{"formula": "ordered Ge0.5Si0.5S2", "sg": "I-4, tetragonal", "xc": "r²SCAN", "mass per unit volume [g/cc]": 2.72, "formation energy ΔE_cp relative to the most competing phases [meV atom⁻¹]": 8, "crystal binding energy relative to isolated atoms [eV atom⁻¹]": 3.95}
{"formula": "PbTe2", "sg": "I4/mcm", "case": "(111) surface", "xc": "r²SCAN", "surface energy per unit area [J/m²]": 0.23}